Computed values

- interfacial diffusion of Ru at the Mo(110)/TiN(111) coincidence interface with Ti-terminated TiN, matched at 14:13 surface cells, rotated by 0.8°, TiN strained by 0.2% and -2.7%: r²SCAN (remark: this method missed its lab check; an idealized interface) Ru_Mo–V_Mo pair migration barrier along [1̄11] 1.44 eV, Ru_Mo–V_Mo pair migration barrier along [11̄2] 1.44 eV